DFT results

At the GGA-PBEsol level, MoPtGe (space group P21/m) shows an average of the 12 shortest interatomic distances from the Mo site of 2.776 Å.

At the r²SCAN level, MoB3 (space group C2/m) shows an average of the 12 shortest interatomic distances from the Mo site of 2.366 Å.